formula; symmetry; case; functional; remark; result; measured
GaSbO₄; P2₁2₁2; -; r2SCAN+rVV10; -; volume 11 Å3/atom; -
Lu-Mg-Ni-Cd compound Lu₂MgNiCd; Amm2; -; r2SCAN; -; "mass density 8.34 g cm⁻³; energy relative to competing phases 26 meV per atom; cohesion energy 3.51 eV/atom; density of states at the Fermi level 0.51 per eV per atom"; -
PrFeSi3; I4mm; (110) surface; r2SCAN; -; surface energy 1.3 J m⁻²; -
LiTi₂S₄ (lithium titanium sulfide); P3m1; -; vdW-DF-cx; -; net magnetic moment μ 0.0 μ_B/atom; -
TmAgPo₂; P4̄2₁m; -; r2SCAN+rVV10; 4f moments left out; net magnetic moment μ 0.0 μ_B/atom; -
Rh₂BeSi (rhodium beryllium silicide); P2₁; -; r2SCAN; -; "mass density 8.39 g cm⁻³; energy relative to competing phases 150 meV per atom; cohesion energy 5.55 eV/atom; density of states at the Fermi level 0.22 per eV per atom"; -
Si: the Si(001) surface with 1 B, 2 Cl and 3 Si added, structure a33187; -; -; our DFT code (PBEsol); -; relative energy (starting structure = 0) 0.25 eV; -
Rb₃RaH₅ (rubidium radium hydride); P3̄m1; species: H2; r2SCAN; -; "ΔE for H₂ release 1.03 eV per molecule; first-stage gravimetric H₂ release capacity 0.62 %"; -
Ni-Au-In compound Ni₄AuIn; F4̄3m; -; PBE; -; net magnetic moment μ 0.0 μ_B/atom; -
CsNO₂; Cmcm; -; r2SCAN+rVV10; -; "mass density 3.72 g cm⁻³; energy relative to competing phases 18 meV per atom; cohesion energy 3.85 eV/atom"; CsNO2 (cubic, Pm-3m): density = 3.5 g/cm³
MgHgO₂ (magnesium mercury oxide); R3̄m; -; the study of doping limits (r2SCAN, against HSE06's band edges); -; "lowest Fermi level attainable by p-type doping, referenced to the VBM -0.07 eV; n-type doping limit below the conduction band minimum -0.50 eV"; -
system of composition SiH₂BrI; -; -; Quantum ESPRESSO (B86bPBE-XDM); -; "lattice energy 55.5 kJ mol⁻¹; molar volume 68.2 cm³/mol; mass density 3.48 g cm⁻³"; -
Ba₂MgSb₂ (barium magnesium antimonide); Pnma; -; HSE06; -; calculated energy gap 1.1 eV; -
Ba₃BiN (barium bismuth nitride); P6₃/mmc; (112̄1)-oriented surface; r2SCAN+rVV10; may be polar; surface energy 0.7 J m⁻²; -
scheelite ZrGeO₄; -; -; HSE06; -; calculated minimum direct band gap 5.93 eV; -
α-WB; I4₁/amd; -; r2SCAN; -; formation energy from the elements -0.4 eV/atom; formation enthalpy = -63 kJ/mol (α, tetragonal Bg α-MoB-type, 298 K)
Ca₃Be₂F₁₀ (calcium beryllium fluoride); P1̄; -; r2SCAN+rVV10; -; volume 12 Å3/atom; -
NiGeTe; P2₁/c; -; PBEsol; -; "mass density 7.72 g cm⁻³; density of states at the Fermi level 0.30 per eV per atom"; -
Ba₂Zn(BO₃)₂; R3̄m; -; r2SCAN; -; calculated minimum direct band gap 4.49 eV; -
TiW₂B₄ (titanium tungsten boride); P4₂/mmc; -; r2SCAN; -; formation energy from the elements -0.7 eV/atom; -
Ca-Ir-Al compound CaIrAl; Pnma; -; PBE; -; "mass density 7.32 g cm⁻³; energy relative to competing phases -30 meV per atom; cohesion energy 4.89 eV/atom; density of states at the Fermi level 0.42 per eV per atom"; -
K2CaF4; Fd-3m; -; r2SCAN+rVV10; -; volume 19 Å3/atom; -
ThAuGe; P63/mmc; (10-11) surface; r2SCAN+rVV10; -; surface energy 1.5 J m⁻²; -
NiZr₂S₄ (nickel zirconium sulfide); Pm; -; r2SCAN; -; net magnetic moment μ 0.0 μ_B/atom; -